Relaxed structures from a DFT study of one V atom on free-standing monolayer 1H-MoSe2 with O in place of one Se of the upper face

They can include metastable forms and reference structures, such as a clean host or a free molecule. Learned potentials proposed many of the starting structures, and made any amorphous part.

A slab (Mo27OSe53V, net moment 3 μB), relaxed in r2SCAN+rVV10:
82
Lattice="14.8664 8.5831 0 -14.8664 8.5831 0 0 0 17" pbc="T T F"
Se 14.862 8.581 6.257
Se -4.965 2.875 6.445
Se -1.671 2.853 6.42
Se 1.661 2.852 6.416
Se -0.004 5.721 6.442
Se -11.566 8.596 6.416
Se 11.556 8.59 6.444
Se 0.007 11.429 6.445
Se -1.649 14.296 6.444
Se 1.635 14.294 6.421
Se 4.952 14.303 6.443
Se 4.961 2.865 6.455
Se -6.615 5.729 6.458
Se -3.312 5.719 6.456
Se 3.306 5.714 6.46
Se 6.613 5.722 6.473
Se 9.922 5.729 6.477
Se -8.265 8.59 6.46
Se -4.963 8.584 6.468
Se -1.659 8.579 6.459
Se 1.654 8.574 6.458
Se 4.952 8.577 6.468
Se 8.25 8.579 6.456
Se -3.313 11.439 6.456
Se 3.296 11.439 6.456
Se 6.6 11.44 6.459
Se -6.605 11.45 6.473
Mo -1.573 0.919 8.02
Mo 1.581 0.913 8.021
Mo 0.008 15.345 8.021
Mo -6.615 3.82 8.112
Mo -3.3 3.804 8.105
Mo -0.003 3.789 8.076
Mo 3.294 3.792 8.106
Mo 6.602 3.812 8.127
Mo -8.275 6.68 8.112
Mo -4.96 6.672 8.12
Mo -1.656 6.665 8.11
Mo 1.648 6.661 8.112
Mo 4.952 6.668 8.125
Mo 8.266 6.679 8.131
Mo 11.587 6.69 8.127
Mo -9.936 9.54 8.106
Mo -6.616 9.539 8.125
Mo -3.307 9.537 8.121
Mo 0 9.528 8.112
Mo 3.298 9.536 8.12
Mo 6.606 9.535 8.121
Mo 9.902 9.55 8.083
Mo -4.95 12.403 8.131
Mo -1.645 12.384 8.083
Mo 1.644 12.407 8.105
Mo 4.943 12.401 8.11
Mo 3.28 15.27 8.076
O 0.028 0.018 9.097
Se -1.614 2.794 9.736
Se 1.612 2.785 9.728
Se -11.649 8.588 9.728
Se 1.611 14.373 9.736
Se -4.957 2.86 9.761
Se 4.938 2.851 9.774
Se -6.622 5.725 9.772
Se -3.3 5.705 9.771
Se -0.005 5.687 9.755
Se 3.291 5.698 9.771
Se 6.608 5.722 9.785
Se 9.929 5.733 9.784
Se -8.287 8.585 9.771
Se -4.96 8.581 9.779
Se -1.652 8.573 9.77
Se 1.647 8.57 9.772
Se 4.951 8.581 9.779
Se 8.275 8.593 9.776
Se 11.648 8.598 9.824
Se -6.607 11.446 9.785
Se -0.002 11.443 9.762
Se -3.288 11.453 9.776
Se 3.29 11.457 9.772
Se 6.598 11.45 9.77
Se 4.922 14.319 9.756
Se -1.599 14.369 9.823
V -0.885 16.651 10.743

A slab (Mo27OSe53V, net moment 3 μB), relaxed in r2SCAN+rVV10:
82
Lattice="14.8664 8.5831 0 -14.8664 8.5831 0 0 0 17" pbc="T T F"
Se -0.001 17.161 6.261
Se -1.667 2.854 6.428
Se 1.665 2.854 6.428
Se -11.563 8.59 6.436
Se 11.561 8.591 6.436
Se -1.649 14.291 6.449
Se 1.647 14.291 6.449
Se -6.612 5.721 6.485
Se -3.309 5.718 6.476
Se -0.001 5.725 6.458
Se 3.307 5.718 6.476
Se 6.61 5.721 6.485
Se -8.266 8.585 6.484
Se -4.961 8.58 6.489
Se -1.657 8.58 6.482
Se 1.655 8.58 6.482
Se 4.959 8.58 6.489
Se 8.264 8.585 6.483
Se -9.906 11.445 6.47
Se -6.606 11.442 6.487
Se -3.303 11.438 6.479
Se -0.001 11.432 6.474
Se 3.301 11.438 6.478
Se 6.604 11.442 6.486
Se 9.904 11.445 6.47
Se -4.958 14.302 6.471
Se 4.956 14.302 6.471
Mo -1.584 0.915 8.028
Mo 1.582 0.915 8.028
Mo -0.001 15.345 8.012
Mo -3.297 3.795 8.12
Mo -0.001 3.789 8.086
Mo 3.295 3.795 8.12
Mo 6.604 3.812 8.14
Mo -11.575 6.69 8.11
Mo -8.27 6.676 8.138
Mo -4.957 6.668 8.142
Mo -1.652 6.663 8.13
Mo 1.65 6.662 8.13
Mo 4.955 6.668 8.142
Mo 8.268 6.676 8.138
Mo 11.573 6.69 8.11
Mo -9.938 9.543 8.125
Mo -6.615 9.535 8.144
Mo -3.306 9.535 8.143
Mo -0.001 9.529 8.137
Mo 3.304 9.535 8.143
Mo 6.613 9.535 8.144
Mo 9.936 9.543 8.125
Mo -4.949 12.4 8.139
Mo -1.649 12.397 8.122
Mo 1.647 12.397 8.122
Mo 4.947 12.4 8.139
Mo 8.26 12.395 8.14
O -0.001 0.042 9.115
Se -1.614 2.783 9.739
Se 1.612 2.783 9.739
Se -4.941 2.856 9.79
Se 4.938 2.855 9.791
Se -6.614 5.721 9.797
Se -3.295 5.698 9.788
Se -0.001 5.682 9.772
Se 3.293 5.698 9.788
Se 6.612 5.721 9.798
Se 9.93 5.732 9.786
Se -11.659 8.593 9.759
Se -8.288 8.587 9.792
Se -4.96 8.578 9.801
Se -1.651 8.57 9.794
Se 1.649 8.57 9.793
Se 4.957 8.578 9.8
Se 8.286 8.587 9.792
Se 11.657 8.594 9.759
Se -6.606 11.446 9.798
Se -0.001 11.448 9.787
Se 6.604 11.446 9.798
Se -3.295 11.454 9.798
Se 3.293 11.454 9.797
Se 4.934 14.315 9.786
Se -1.638 14.378 9.821
Se 1.636 14.377 9.821
V 0.002 16.131 10.739

A slab (Mo27OSe53V, net moment 3 μB), relaxed in r2SCAN+rVV10:
82
Lattice="14.8664 8.5831 0 -14.8664 8.5831 0 0 0 17" pbc="T T F"
Se -0.001 0.013 6.258
Se -1.662 2.871 6.444
Se 1.66 2.871 6.444
Se 4.971 2.87 6.446
Se -9.911 5.733 6.443
Se 9.909 5.734 6.444
Se -11.562 8.611 6.421
Se 11.56 8.611 6.422
Se 9.893 11.452 6.446
Se -1.64 14.309 6.417
Se 1.638 14.308 6.417
Se -6.608 5.738 6.46
Se -3.305 5.74 6.456
Se -0.001 5.716 6.478
Se 3.303 5.74 6.456
Se 6.606 5.738 6.46
Se -8.259 8.599 6.457
Se -4.953 8.597 6.469
Se -1.649 8.586 6.473
Se 1.647 8.585 6.473
Se 4.95 8.596 6.469
Se 8.257 8.599 6.457
Se -0.001 11.445 6.456
Se -6.599 11.455 6.459
Se -3.296 11.453 6.461
Se 3.294 11.453 6.461
Se 6.597 11.455 6.459
Mo -13.285 9.494 8.021
Mo 13.283 9.494 8.021
Mo -0.001 15.347 8.022
Mo -6.617 3.826 8.112
Mo -3.321 3.824 8.084
Mo -0.001 3.793 8.128
Mo 3.318 3.823 8.084
Mo 6.615 3.826 8.113
Mo -11.585 6.698 8.077
Mo -8.268 6.692 8.111
Mo -4.955 6.686 8.121
Mo -1.652 6.676 8.131
Mo 1.65 6.676 8.131
Mo 4.953 6.685 8.122
Mo 8.266 6.692 8.111
Mo 11.583 6.698 8.077
Mo -9.923 9.546 8.106
Mo -0.001 9.55 8.128
Mo 6.608 9.55 8.121
Mo 9.921 9.546 8.106
Mo -6.61 9.55 8.121
Mo -3.299 9.551 8.126
Mo 3.296 9.551 8.126
Mo -4.946 12.416 8.113
Mo -1.638 12.425 8.107
Mo 1.636 12.425 8.107
Mo 4.944 12.416 8.112
O 0 17.14 9.097
Se -11.641 8.591 9.737
Se 11.64 8.592 9.738
Se -1.606 14.385 9.729
Se 1.604 14.385 9.728
Se -1.625 2.79 9.824
Se 1.621 2.788 9.825
Se -4.957 2.87 9.762
Se 4.954 2.87 9.762
Se -6.617 5.734 9.771
Se -3.305 5.711 9.776
Se -0.001 5.709 9.785
Se 3.303 5.71 9.777
Se 6.615 5.734 9.771
Se -9.94 5.751 9.756
Se 9.938 5.751 9.757
Se -8.277 8.596 9.772
Se -4.957 8.595 9.78
Se -1.652 8.59 9.785
Se 1.65 8.59 9.786
Se 4.954 8.595 9.78
Se 8.275 8.596 9.772
Se -6.599 11.463 9.773
Se -3.29 11.474 9.772
Se -0.001 11.471 9.775
Se 3.288 11.474 9.772
Se 6.597 11.463 9.773
V -0.006 1.031 10.742

A slab (Mo27OSe53V, net moment 3 μB), relaxed in r2SCAN+rVV10:
82
Lattice="14.8664 8.5831 0 -14.8664 8.5831 0 0 0 17" pbc="T T F"
V -0.001 2.188 5.999
Se -0.001 17.146 7.256
Se -1.747 2.862 7.574
Se 1.744 2.862 7.574
Se -0.001 5.735 7.619
Se -11.547 8.575 7.598
Se 11.544 8.575 7.598
Se -1.632 14.282 7.628
Se 1.629 14.282 7.628
Se -6.618 5.724 7.683
Se -3.329 5.736 7.663
Se 3.327 5.736 7.663
Se 6.616 5.724 7.682
Se -8.26 8.582 7.674
Se -4.963 8.587 7.689
Se -1.658 8.584 7.675
Se 1.656 8.584 7.675
Se 4.961 8.587 7.689
Se 8.257 8.582 7.674
Se -6.598 11.44 7.685
Se -3.299 11.439 7.679
Se -0.001 11.427 7.669
Se 3.297 11.439 7.679
Se 6.596 11.44 7.685
Se -9.872 11.45 7.657
Se 9.87 11.45 7.657
Se -4.961 14.292 7.656
Se 4.959 14.292 7.656
Mo -0.001 3.793 9.237
Mo -13.313 9.467 9.157
Mo 13.31 9.467 9.157
Mo -0.001 15.352 9.236
Mo -3.333 3.809 9.304
Mo 3.331 3.809 9.304
Mo -8.277 6.675 9.331
Mo -4.963 6.674 9.34
Mo -1.652 6.658 9.311
Mo 1.65 6.658 9.311
Mo 4.961 6.674 9.34
Mo 8.275 6.675 9.331
Mo -9.937 9.541 9.303
Mo -6.617 9.536 9.345
Mo -3.304 9.536 9.342
Mo -0.001 9.528 9.334
Mo 3.302 9.536 9.342
Mo 6.615 9.536 9.344
Mo 9.935 9.541 9.303
Mo -8.25 12.397 9.338
Mo -4.944 12.401 9.336
Mo -1.637 12.402 9.321
Mo 1.635 12.402 9.321
Mo 4.942 12.401 9.336
Mo 8.248 12.397 9.338
Mo -3.282 15.262 9.273
Mo 3.28 15.262 9.273
O -0.001 17.161 10.162
Se -1.613 2.764 10.874
Se 1.611 2.764 10.874
Se -0.001 5.654 10.938
Se -11.684 8.596 10.901
Se 11.682 8.596 10.901
Se -1.6 14.376 10.937
Se 1.598 14.376 10.937
Se -6.623 5.724 10.995
Se -3.296 5.696 10.978
Se 3.294 5.696 10.978
Se 6.621 5.724 10.995
Se -8.302 8.587 10.984
Se -4.961 8.582 11.001
Se -1.65 8.558 10.986
Se 1.648 8.558 10.986
Se 4.958 8.582 11
Se 8.3 8.587 10.984
Se -9.923 11.433 10.98
Se -6.599 11.448 10.999
Se -0.001 11.448 10.987
Se 6.597 11.448 10.999
Se 9.921 11.433 10.98
Se -3.285 11.458 10.993
Se 3.283 11.458 10.993
Se -4.912 14.327 10.972
Se 4.909 14.327 10.972

A slab (Mo27OSe53V, net moment 1 μB), relaxed in r2SCAN+rVV10:
82
Lattice="14.8664 8.5831 0 -14.8664 8.5831 0 0 0 17" pbc="T T F"
Se -1.772 14.248 6.592
Se 1.752 14.248 6.592
Se -1.666 2.853 6.685
Se 1.646 2.854 6.685
Se -9.909 5.729 6.703
Se -6.626 5.715 6.699
Se -3.325 5.72 6.679
Se -0.01 5.732 6.663
Se 3.305 5.72 6.679
Se 6.606 5.715 6.699
Se 9.889 5.729 6.703
Se -11.617 8.609 6.729
Se -8.301 8.586 6.713
Se -4.997 8.573 6.687
Se -1.676 8.581 6.66
Se 1.656 8.581 6.66
Se 4.977 8.573 6.687
Se 8.28 8.586 6.713
Se 11.597 8.609 6.729
Se -9.926 11.433 6.708
Se -6.636 11.438 6.697
Se -3.358 11.414 6.658
Se -0.01 11.439 6.654
Se 3.337 11.414 6.658
Se 6.616 11.438 6.697
Se 9.906 11.433 6.708
Se -0.01 17.073 6.729
Mo -0.01 14.987 8.175
Mo -0.01 3.834 8.328
Mo -4.973 6.671 8.347
Mo -1.665 6.681 8.323
Mo 1.645 6.681 8.324
Mo 4.953 6.671 8.347
Mo -3.331 9.523 8.328
Mo -0.01 9.53 8.306
Mo 3.311 9.524 8.328
Mo -4.977 12.386 8.346
Mo -1.713 12.377 8.298
Mo 1.692 12.378 8.298
Mo 4.957 12.386 8.346
Mo -1.597 1.001 8.372
Mo 1.577 1.002 8.371
Mo -3.309 3.825 8.35
Mo 3.289 3.825 8.35
Mo 6.591 3.812 8.362
Mo -8.268 6.676 8.365
Mo 8.248 6.676 8.365
Mo 11.554 6.677 8.356
Mo -9.951 9.539 8.381
Mo -6.636 9.534 8.358
Mo 6.616 9.534 8.358
Mo 9.931 9.539 8.381
Mo 8.255 12.395 8.362
Mo 3.292 15.26 8.356
O -0.009 0.557 9.69
Se -0.01 11.444 9.936
Se -4.951 2.871 10.022
Se -1.653 2.909 10.011
Se 1.633 2.91 10.011
Se 4.931 2.871 10.022
Se -6.613 5.721 10.018
Se -3.307 5.738 9.998
Se -0.01 5.741 9.983
Se 3.287 5.738 9.998
Se 6.592 5.721 10.018
Se 9.895 5.713 10.009
Se -11.654 8.593 10.027
Se -8.286 8.584 10.026
Se -4.971 8.578 10.002
Se -1.658 8.588 9.976
Se 1.638 8.588 9.976
Se 4.951 8.578 10.002
Se 8.265 8.584 10.026
Se 11.634 8.592 10.027
Se -6.622 11.441 10.016
Se -3.323 11.42 9.99
Se 3.303 11.421 9.99
Se 6.602 11.441 10.016
Se -1.7 14.267 10.022
Se 1.679 14.267 10.021
Se 4.951 14.296 10.009
V -0.011 16.101 10.408

A slab (Mo27OSe53V, net moment 5 μB), relaxed in r2SCAN+rVV10:
82
Lattice="14.8664 8.5831 0 -14.8664 8.5831 0 0 0 17" pbc="T T F"
Se -0.054 0.144 6.649
Se -1.653 3.147 6.742
Se 3.539 11.34 6.846
Se -4.897 2.87 6.913
Se 1.644 2.915 6.896
Se 4.906 2.854 6.938
Se 9.765 5.646 6.872
Se -9.836 5.689 6.94
Se -6.581 5.724 6.936
Se 6.568 5.701 6.949
Se -3.305 5.827 6.926
Se 3.295 5.755 6.93
Se 0.022 5.871 6.899
Se 5.028 8.549 6.949
Se -11.63 8.596 6.906
Se 8.323 8.565 6.938
Se 11.681 8.578 6.948
Se -1.647 8.683 6.945
Se 1.678 8.666 6.943
Se -3.48 11.38 6.871
Se 6.728 11.413 6.934
Se 1.838 14.209 6.872
Se -1.816 14.252 6.885
Se -8.313 8.573 6.956
Se -5.009 8.588 6.957
Se -6.707 11.409 6.952
Se 0.025 11.604 7.016
Mo -1.512 1.36 8.417
Mo 1.524 0.962 8.492
Mo -0.017 3.949 8.52
V -1.203 16.143 8.466
Mo -6.523 3.815 8.593
Mo 3.268 3.842 8.58
Mo 6.542 3.798 8.612
Mo -3.26 3.893 8.553
Mo 11.32 6.535 8.574
Mo 8.233 6.649 8.604
Mo -11.498 6.689 8.569
Mo -8.231 6.657 8.603
Mo -4.964 6.696 8.605
Mo 4.949 6.66 8.607
Mo -1.64 6.769 8.583
Mo 1.669 6.753 8.587
Mo -9.995 9.532 8.595
Mo -6.673 9.525 8.618
Mo 3.395 9.53 8.603
Mo 6.692 9.515 8.602
Mo -3.357 9.556 8.612
Mo 0.021 9.613 8.599
Mo 9.989 9.551 8.569
Mo -1.999 12.302 8.601
Mo 2.086 12.281 8.587
Mo 5.082 12.332 8.597
Mo -5.062 12.362 8.612
Mo 0.061 13.78 8.564
O -0.116 0.235 9.469
Se 11.791 8.603 10.091
Se -4.857 2.86 10.232
Se 1.574 2.852 10.179
Se -9.863 5.699 10.24
Se -3.28 5.778 10.239
Se 0.015 5.806 10.229
Se -11.733 8.594 10.211
Se 8.356 8.58 10.247
Se 0.031 11.617 10.166
Se -1.766 14.323 10.247
Se 4.872 2.85 10.256
Se -1.595 3.01 10.254
Se -6.58 5.712 10.267
Se 3.273 5.733 10.256
Se 6.571 5.707 10.27
Se 9.796 5.673 10.327
Se -8.337 8.568 10.26
Se -5.002 8.576 10.27
Se 5.029 8.553 10.262
Se -1.636 8.661 10.253
Se 1.673 8.652 10.252
Se -6.708 11.415 10.281
Se 3.529 11.354 10.348
Se 6.734 11.419 10.264
Se 1.81 14.248 10.261
Se -3.467 11.391 10.351

A slab (Mo27OSe53V, net moment 3 μB), relaxed in r2SCAN+rVV10:
82
Lattice="14.8664 8.5831 0 -14.8664 8.5831 0 0 0 17" pbc="T T F"
Se 0.54 0.311 6.118
Se 1.643 2.937 7.348
Se -11.502 8.539 7.348
Se -1.747 2.945 7.435
Se 4.965 2.867 7.446
Se 11.571 8.578 7.374
Se 1.674 14.183 7.436
Se -1.652 14.313 7.373
Se -4.96 2.896 7.521
Se -6.603 5.723 7.504
Se 3.304 5.733 7.467
Se 6.612 5.727 7.487
Se 9.899 5.715 7.469
Se -3.331 5.763 7.509
Se -0.024 5.762 7.469
Se -8.25 8.578 7.467
Se -4.965 8.596 7.507
Se -1.658 8.595 7.508
Se 1.655 8.587 7.504
Se 4.962 8.57 7.507
Se 8.268 8.599 7.502
Se -6.602 11.446 7.487
Se -3.287 11.443 7.502
Se 0.027 11.423 7.521
Se 3.324 11.402 7.509
Se 6.614 11.433 7.508
Se 4.977 14.265 7.47
V 14.048 8.112 7.702
Mo 1.544 0.892 8.781
Mo -1.835 1.159 9.149
Mo -0.036 3.805 9.067
Mo 3.275 3.79 9.081
Mo 6.602 3.812 9.132
Mo -8.267 6.68 9.135
Mo 1.652 6.668 9.135
Mo 4.954 6.654 9.149
Mo 8.273 6.679 9.144
Mo -9.947 9.525 9.082
Mo -6.628 9.547 9.15
Mo 9.939 9.548 9.149
Mo -4.947 12.408 9.144
Mo -1.629 12.416 9.149
Mo 0.08 15 9.149
Mo 3.276 15.234 9.067
Mo -3.308 15.253 9.101
Mo -6.616 3.821 9.171
Mo -3.318 3.878 9.185
Mo -4.972 6.7 9.173
Mo -1.669 6.691 9.161
Mo -3.31 9.546 9.166
Mo 0 9.526 9.171
Mo 3.316 9.512 9.173
Mo 6.612 9.528 9.166
Mo 1.699 12.355 9.185
Mo 4.96 12.377 9.162
O 14.733 8.508 9.493
Se 1.57 2.675 10.615
Se -11.766 8.607 10.615
Se 4.909 2.835 10.754
Se -4.955 2.865 10.822
Se -9.94 5.749 10.769
Se -6.635 5.739 10.82
Se 0.009 5.686 10.769
Se 3.281 5.661 10.782
Se 6.613 5.709 10.8
Se 9.933 5.735 10.792
Se -3.318 5.77 10.844
Se 4.967 8.547 10.823
Se -8.324 8.595 10.782
Se -4.982 8.612 10.823
Se -1.658 8.587 10.828
Se 1.653 8.552 10.82
Se 8.286 8.59 10.807
Se 11.583 8.573 10.813
Se 0.003 11.442 10.821
Se 3.337 11.409 10.844
Se 6.607 11.437 10.828
Se -6.617 11.456 10.801
Se -3.286 11.464 10.807
Se -1.652 14.325 10.815
Se -1.611 2.948 10.882
Se 1.744 14.299 10.88

A slab (Mo27OSe53V, net moment 3 μB), relaxed in r2SCAN+rVV10:
82
Lattice="14.8664 8.5831 0 -14.8664 8.5831 0 0 0 17" pbc="T T F"
Se 0.204 0.599 6.479
Se -2.075 13.82 6.654
Se 11.703 8.507 6.9
Se -4.946 2.855 7.032
Se -1.648 3.008 6.954
Se 1.772 3.028 7.046
Se 8.276 8.565 7.044
Se -5.069 14.211 7.026
V -0.81 15.734 7.041
Se -6.632 5.711 7.103
Se -3.319 5.739 7.099
Se 6.591 5.707 7.112
Se 0.022 5.787 7.081
Se 3.338 5.767 7.117
Se -4.998 8.53 7.139
Se -11.526 8.616 7.062
Se -8.271 8.57 7.129
Se -1.672 8.552 7.125
Se 1.67 8.581 7.108
Se 4.966 8.592 7.1
Se -3.401 11.26 7.107
Se -6.646 11.388 7.124
Se -0.003 11.369 7.066
Se -9.887 11.456 7.127
Se 3.267 11.467 7.104
Se 6.587 11.452 7.082
Se 4.89 14.329 7.114
Se 1.357 14.447 7.271
Mo -1.447 1.056 8.469
Mo 1.666 1.07 8.607
Mo 10 9.499 8.634
Mo -3.313 15.104 8.561
Mo -3.285 3.793 8.701
Mo 0.025 3.852 8.685
Mo 8.27 6.666 8.727
Mo 6.639 9.538 8.728
Mo -1.695 12.248 8.683
Mo 8.267 12.368 8.726
Mo 3.346 3.869 8.782
Mo -4.981 6.633 8.781
Mo -11.625 6.737 8.766
Mo -8.288 6.656 8.77
Mo -1.648 6.654 8.767
Mo 1.672 6.689 8.773
Mo 4.975 6.7 8.778
Mo -9.923 9.544 8.776
Mo -6.632 9.501 8.804
Mo -3.343 9.451 8.807
Mo 0.001 9.504 8.764
Mo 3.316 9.549 8.76
Mo -4.988 12.346 8.752
Mo -8.253 12.391 8.79
Mo 1.574 12.372 8.752
Mo 4.927 12.411 8.753
Mo 0.007 15.588 9.121
O 0.071 0.277 9.634
Se 11.779 8.531 10.149
Se -1.591 2.785 10.306
Se 8.365 8.597 10.342
Se 9.958 11.36 10.334
Se -1.698 14.236 10.31
Se 1.644 2.87 10.368
Se 4.961 2.864 10.448
Se -6.633 5.662 10.418
Se -3.299 5.656 10.408
Se 0.013 5.699 10.407
Se 6.642 5.744 10.425
Se 3.326 5.757 10.45
Se -1.643 8.537 10.442
Se -11.667 8.648 10.384
Se -8.3 8.552 10.446
Se 1.671 8.59 10.428
Se 4.995 8.618 10.415
Se -6.612 11.426 10.45
Se -3.326 11.393 10.417
Se -0.045 11.413 10.403
Se 6.611 11.439 10.389
Se 3.272 11.462 10.408
Se -4.913 14.308 10.351
Se 4.899 14.32 10.411
Se -4.991 8.517 10.468
Se 1.679 14.277 10.521

A slab (Mo27OSe53V, net moment 5 μB), relaxed in r2SCAN+rVV10:
82
Lattice="14.8664 8.5831 0 -14.8664 8.5831 0 0 0 17" pbc="T T F"
Se -1.651 2.976 6.593
Se 11.453 8.508 6.593
Se 1.647 2.802 6.73
Se 4.938 2.854 6.708
Se -6.607 5.727 6.66
Se 0.007 5.721 6.704
Se 3.285 5.685 6.714
Se 6.587 5.701 6.697
Se -3.313 5.767 6.659
Se -11.573 8.583 6.685
Se -8.261 8.586 6.679
Se -4.954 8.607 6.687
Se -1.653 8.594 6.697
Se 1.636 8.571 6.7
Se 4.925 8.553 6.687
Se 8.206 8.552 6.659
Se 14.78 8.622 6.729
Se -6.614 11.447 6.699
Se -0.013 11.446 6.708
Se 3.29 11.427 6.68
Se 6.593 11.425 6.66
Se 9.901 11.438 6.655
Se -3.29 11.461 6.714
Se -4.961 14.283 6.704
Se -1.613 14.323 6.73
Se 1.638 14.298 6.685
Se 4.959 14.292 6.663
Mo 12.974 9.663 8.175
Mo -3.301 3.86 8.299
Mo -8.258 6.668 8.324
Mo -4.964 6.689 8.329
Mo -1.662 6.683 8.347
Mo 8.238 6.664 8.346
Mo -6.613 9.537 8.347
Mo 3.29 9.525 8.347
Mo 6.582 9.521 8.329
Mo 9.863 9.495 8.298
Mo 4.953 12.384 8.324
Mo 8.248 12.393 8.307
Mo 3.315 15.241 8.328
Mo -0.005 3.805 8.357
Mo 3.285 3.78 8.381
Mo 1.647 6.668 8.366
Mo 4.939 6.653 8.359
Mo -13.211 9.449 8.372
Mo -9.91 9.519 8.35
Mo -3.302 9.546 8.359
Mo -0.005 9.536 8.363
Mo -8.271 12.386 8.362
Mo -4.961 12.388 8.365
Mo -1.641 12.415 8.381
Mo 1.658 12.389 8.351
Mo -3.308 15.251 8.357
Mo 0.069 15.284 8.372
O 0.478 16.88 9.691
Se 9.905 11.436 9.937
Se 1.615 2.778 10.027
Se -1.67 2.904 10.023
Se -6.61 5.708 9.976
Se -3.325 5.733 9.991
Se -0.01 5.723 10.009
Se 3.291 5.7 10.026
Se 6.597 5.712 10.016
Se 9.895 5.713 10.009
Se -11.53 8.543 10.011
Se -8.254 8.562 9.998
Se -4.963 8.582 10.002
Se -1.658 8.58 10.017
Se 1.648 8.58 10.018
Se 4.943 8.573 10.002
Se 8.229 8.579 9.99
Se 11.505 8.561 10.022
Se -9.915 11.418 10.022
Se -6.616 11.432 10.018
Se -3.3 11.45 10.026
Se 0.01 11.444 10.023
Se 3.315 11.434 9.998
Se 6.608 11.437 9.976
Se 1.693 14.281 10.011
Se 4.967 14.288 9.983
Se -1.608 14.363 10.027
V 13.938 9.106 10.407

A slab (Mo27OSe53V, net moment 3 μB), relaxed in r2SCAN+rVV10:
82
Lattice="14.8664 8.5831 0 -14.8664 8.5831 0 0 0 17" pbc="T T F"
Se -14.613 8.436 6.521
Se 1.686 2.855 6.934
Se -11.435 8.548 6.888
Se 1.746 14.211 6.888
Se -1.63 14.278 6.934
Se -1.617 2.906 7.047
Se -9.825 5.672 6.971
Se -6.547 5.693 7.043
Se 3.297 5.697 7.011
Se 6.569 5.664 7.017
Se 0.007 5.754 7.021
Se -3.281 5.915 6.954
Se 4.923 8.545 7.031
Se 8.103 8.466 6.954
Se 11.54 8.529 7.047
Se -8.2 8.558 6.99
Se -4.939 8.629 7.031
Se -1.621 8.644 7.017
Se 1.661 8.58 7.006
Se -9.889 11.415 6.98
Se -6.601 11.437 7.006
Se 0.036 11.439 6.98
Se 3.354 11.405 6.99
Se 6.662 11.405 7.043
Se -3.286 11.461 7.01
Se -4.98 14.283 7.021
Se -4.867 2.809 7.154
V -1.061 0.611 8.327
Mo -13.16 9.431 8.462
Mo 0.118 15.264 8.462
Mo 3.311 3.752 8.636
Mo -11.514 6.647 8.566
Mo -9.876 9.5 8.623
Mo -1.595 12.422 8.636
Mo 1.701 12.385 8.624
Mo -6.598 3.808 8.723
Mo 0.086 3.823 8.652
Mo -3.23 4.251 8.745
Mo 4.932 6.627 8.683
Mo 8.189 6.621 8.693
Mo -8.218 6.663 8.66
Mo -4.929 6.739 8.703
Mo 1.659 6.682 8.67
Mo -1.64 6.763 8.693
Mo 9.57 9.254 8.745
Mo 3.293 9.525 8.675
Mo 6.565 9.481 8.703
Mo -6.603 9.551 8.675
Mo -3.274 9.58 8.682
Mo 0.035 9.568 8.668
Mo -8.269 12.351 8.667
Mo -4.957 12.387 8.67
Mo 4.987 12.367 8.66
Mo -3.268 15.179 8.652
Mo -3.102 1.791 8.783
O -14.683 8.477 9.471
Se 1.654 2.698 10.242
Se -11.592 8.541 10.224
Se -1.51 14.384 10.242
Se 1.673 14.351 10.224
Se 6.558 5.64 10.347
Se -9.908 5.72 10.283
Se -6.592 5.733 10.349
Se 0.031 5.727 10.321
Se 3.281 5.652 10.32
Se 4.894 8.54 10.345
Se -8.258 8.568 10.318
Se 1.655 8.583 10.338
Se -4.95 8.656 10.345
Se -1.606 8.666 10.347
Se -9.924 11.381 10.306
Se -6.606 11.44 10.338
Se 6.605 11.425 10.35
Se -3.255 11.498 10.32
Se 0.048 11.487 10.306
Se 3.317 11.45 10.318
Se -4.944 14.275 10.321
Se -4.917 2.838 10.369
Se -1.601 2.988 10.379
Se 11.478 8.475 10.378
Se -3.283 5.96 10.479
Se 8.063 8.445 10.479

A slab (Mo27OSe53V, net moment 3 μB), relaxed in r2SCAN+rVV10:
82
Lattice="14.8664 8.5831 0 -14.8664 8.5831 0 0 0 17" pbc="T T F"
Se -14.588 8.422 6.597
Se -1.693 3.189 6.767
Se 11.257 8.453 6.767
Se -11.455 8.571 6.928
Se 1.716 14.217 6.928
Se 1.649 2.848 6.989
Se -4.99 2.881 7.001
Se 4.956 2.868 7.014
Se -9.87 5.698 6.976
Se -6.608 5.741 7.002
Se 3.288 5.712 7.028
Se 6.577 5.71 7.026
Se -3.338 5.819 7.005
Se 0.012 5.774 7.023
Se -8.228 8.59 7.007
Se -4.956 8.624 7.03
Se -1.657 8.615 7.026
Se 1.641 8.591 7.03
Se 4.919 8.562 7.03
Se 8.157 8.564 7.005
Se -6.62 11.449 7.03
Se -0.007 11.44 7.014
Se 3.313 11.413 7.007
Se 6.59 11.434 7.002
Se -3.303 11.461 7.028
Se -4.995 14.268 7.023
Se -1.643 14.314 6.989
V -1.623 0.936 7.437
Mo -13.178 9.423 8.527
Mo 0.117 15.283 8.527
Mo -0.035 3.821 8.633
Mo -3.324 3.89 8.626
Mo -11.536 6.66 8.596
Mo 11.539 6.702 8.633
Mo 9.835 9.516 8.626
Mo -6.633 3.829 8.654
Mo 3.282 3.786 8.667
Mo 6.592 3.812 8.689
Mo -8.256 6.679 8.66
Mo -4.978 6.713 8.679
Mo -1.663 6.71 8.677
Mo 1.651 6.689 8.688
Mo 4.933 6.658 8.694
Mo 8.223 6.667 8.677
Mo -9.89 9.528 8.653
Mo -6.612 9.55 8.69
Mo 3.289 9.533 8.69
Mo 6.563 9.536 8.679
Mo -3.3 9.564 8.694
Mo -0.006 9.55 8.689
Mo -4.968 12.391 8.688
Mo -1.638 12.43 8.667
Mo 1.669 12.384 8.653
Mo 4.954 12.392 8.66
Mo -1.357 0.782 9.466
O -14.549 8.399 9.631
Se 1.593 2.735 10.247
Se -1.572 14.419 10.247
Se -4.963 2.865 10.267
Se -9.924 5.729 10.3
Se -6.623 5.726 10.328
Se -0.001 5.715 10.314
Se 3.278 5.684 10.344
Se 9.916 5.725 10.314
Se -3.332 5.76 10.322
Se -11.58 8.56 10.263
Se -8.268 8.577 10.332
Se -4.96 8.61 10.349
Se 4.93 8.573 10.349
Se 8.212 8.588 10.322
Se -9.936 11.423 10.329
Se -3.284 11.485 10.344
Se 0.005 11.475 10.329
Se 3.304 11.454 10.332
Se 6.595 11.455 10.328
Se 1.663 14.331 10.263
Se -1.699 3.033 10.403
Se 6.59 5.714 10.352
Se 11.39 8.537 10.403
Se -1.654 8.601 10.352
Se 1.639 8.59 10.353
Se -6.62 11.451 10.353
